Calculated properties

formula & system & theory & remark & result \\
\hline
bare h-La₂O₃(0001) & surface O atom (bonded to H and 3 La; 0.4 Å above the adsorbate-free surface's top heavy atom) beside reacted acetylacetone (enol) (split into C5H7O2 (on La) and H (on O)), surface concentration Γ = 0.83 nm⁻² & r2SCAN ΔSCF on r2SCAN+rVV10 geometries & its lab check passed, but had no case like this; the substrate's O line converged slowly; other products may be lower & O 1s core-level shift excluding final-state screening, relative to the same line of the substrate 1.33 eV \\
(0001) face of wurtzite-structure ZnO after hydroxylation, carrying 5.6 OH bridges per nm² & surface O atom (bonded to Zn, and to Cl of the adsorbate; 0.7 Å above the adsorbate-free surface's top heavy atom) beside reacted ClF3 (split into ClF2 (on O and Zn) and F (on Zn)), surface concentration Γ = 0.92 nm⁻² & r2SCAN ΔSCF on r2SCAN+rVV10 geometries & its lab check passed, but had no case like this; the slab has an unscreened polarization field; the slab's own field lowers the top's lines by roughly 0.2 eV against the substrate's; other products may be lower & O 1s core-level shift excluding final-state screening, relative to the same line of the substrate 2.24 eV \\
α-cristobalite SiO₂(101) slab with single (Q3) silanols at a coverage of 4.9 nm⁻² & O atom (in ClCrO2; bonded to Cr; accepting an H bond from O; one of 2 alike) of the adsorbed product of the step O-H* + CrO2Cl2 → O-CrO2Cl* + HCl, surface concentration Γ = 0.61 nm⁻² & r2SCAN ΔSCF on r2SCAN+rVV10 geometries & its lab check passed, but had no case like this; the product may have lower forms & O 1s core-level shift excluding final-state screening, relative to the same line of the substrate 1.60 eV \\
SiO₂/strained-Si₀.₇₅Ge₀.₂₅(001) (in-plane lattice constant of Si) & O atom (bonded to 2 Si at 1.63 to 1.66 Å with an angle of 130°; 3.4 Å from the defect's centre; 0.8 Å into the amorphous SiO2 from the interface) at a Si dangling bond (backed by three Si) (charge 0; spin moment 1 μB; 0.8 Å into the Si0.75Ge0.25 from the interface) in a stack & PBEsol ΔSCF on HSE06 geometries & atoms' shifts narrowly missed their lab check; one small model of the interface; the alloy is an ordered stand-in & O 1s initial-state shift with respect to the average binding energy in the interior of the amorphous SiO₂ without the defect -0.07 eV; core-hole screening part of the oxygen 1s XPS peak shift from the mean position inside the defect-free amorphous SiO₂ layer -1.07 eV \\
bare (0001) β-Si₃N₄ & O atom (bonded to H and O; donating an H bond to N) of intact adsorbed H2O2, surface concentration Γ = 0.67 nm⁻² & r2SCAN ΔSCF on r2SCAN+rVV10 geometries & not checked against measurements; the surface is metastable, as it has a lower form; at best metastable, as a reacted form is lower & initial-state contribution to the O 1s XPS shift relative to O bonded to H and O in the isolated H₂O₂ molecule 0.89 eV \\
structural model 2 of SiO₂ on (111)-oriented Si & O atom (bonded to 2 Si at 1.61 to 1.66 Å with an angle of 140°; 3.8 Å from the defect's centre; at the interface) at a Si dangling bond (backed by three Si, a centre of the Pb family) (charge 0; spin moment 1 μB; 1.6 Å into the Si from the interface) in a stack & PBEsol ΔSCF on HSE06 geometries & atoms' shifts narrowly missed their lab check; one small model of the interface & O 1s initial-state shift with respect to the average binding energy in the interior of the amorphous SiO₂ without the defect 0.00 eV; core-hole screening part of the oxygen 1s XPS peak shift from the mean position inside the defect-free amorphous SiO₂ layer -1.02 eV \\